At the rev-vdW-DF2 level, the band of the Mo-H stretch of MoH bonded to three Cl and O (one mode per cell) at the reacting site after the step O-MoCl4* + SiH4 → O-MoHCl3* + SiH3Cl (earlier: MoCl5 binds at O-H and loses Cl as HCl) on (101) surface of α-cristobalite SiO2 with 4.9 Q³ silanols/nm² (1.6 nm² cell) (remark: not checked against measurements; the product may have lower forms) shows an infrared intensity (per cell, field normal to the surface) of 4.1 km/mol.